We ran DFT (r2SCAN) on the (210) surface of UPtZn (Pnma) and found that its WF is 3.5 eV.
When a (021)-oriented surface of Ac7 Rh5 (Cmcm) is calculated with DFT (r2SCAN), the specific surface energy is 0.6 J/m^2.
We ran DFT (r2SCAN) on the V_O^0 defect in Al2 Ca5 O14 Si3 (C2/c) (under oxygen-rich conditions) and found that its E_form is 5.8 eV.
When YAgBi2 (P4/nmm) is calculated with r2SCAN+rVV10, the shear modulus of elasticity is 26 GPa and the Young's modulus (Y) is 68 GPa.
We ran r2SCAN+rVV10 on NaHf2(AsO4)3 (R-3c) and found that its mass density is 4.81 g/cm3, its formation energy with respect to competing phases is -21 meV atom⁻¹ and its cohesive energy per atom is 5.53 eV atom⁻¹.
We ran r2SCAN+rVV10 on Au1 Te1 Y2 (Cmcm) and found that its minimum anti-site pair energy is 1.11 eV.
We ran DFT (r2SCAN) on Ga1 Te2 Y3 (I4/mmm) and found that its volume per atom is 29 Å3/atom.
We ran hybrid DFT (HSE06) on Ag16 Ge7 O24 Ti1 (P1) and found that its computed electronic band gap is 1.6 eV.
We ran DFT (r2SCAN) on a (010)-oriented surface of Cd2 La1 Pd1 (Cmcm) and found that its specific surface energy is 1.1 J/m^2.
When LaNiB3O7 (Cmme) is calculated with DFT (r2SCAN), the mass density is 5.20 g/cm3, the formation energy with respect to competing phases is -26 meV atom⁻¹ and the cohesive energy per atom is 6.63 eV atom⁻¹.
We ran DFT (r2SCAN) on the (201) surface of Nb4O5 (P42/nmc) (remark: on (201), with the saddle 0.11 eV below the gas) and found that its r2SCAN E_act for surface dissociation of H2 (gas-phase initial state) is 0 eV.
We ran DFT (r2SCAN) on CsC4O3N2H4Br (P21/c) and found that its crystal elongation from the Wulff construction is 1.122, its Wulff shape flatness is 1.69, its largest {hkl} Wulff area fraction is 35 %, its mean surface energy of the equilibrium morphology is 0.13 J/m^2, its formation energy at a particle size of 5 nm is -0.758 eV atom⁻¹ and its ECS sphericity is 0.84.